| Formula | Symmetry | Case | Functional | Result |
|---|---|---|---|---|
| zinc-blende BP | F-43m | Ta on B's site | DD-RSH-CAM | nearest-neighbour Ta–P distance, charge state +2 2.26 Å; Ta off-site displacement, q = +2 0.87 Å; nearest-neighbour Ta–P distance, charge state +1 2.25 Å; Ta off-site displacement, q = +1 1.02 Å |
| InP | - | Ta interstitial | DD-RSH-CAM | nearest-neighbour Ta–P distance, charge state +2 2.37 Å; nearest-neighbour Ta–P distance, charge state +1 2.35 Å |
| zinc-blende AlP | F-43m | interstitial Ta | DD-RSH-CAM | nearest-neighbour Ta–P distance, charge state +3 2.58 Å; nearest-neighbour Ta–Al distance, charge state +2 2.61 Å; nearest-neighbour Ta–Al distance, charge state +1 2.53 Å; nearest-neighbour Ta–Al distance, charge state 0 2.52 Å |
| ordered InAs0.25P0.75 | P-43m | Ta interstitial, chemically ordered alloy | HSE06 | nearest-neighbour Ta–P distance, charge state +5 2.41 Å; nearest-neighbour Ta–P distance, charge state +4 2.42 Å; nearest-neighbour Ta–P distance, charge state +2 2.41 Å; nearest-neighbour Ta–P distance, charge state +1 2.40 Å |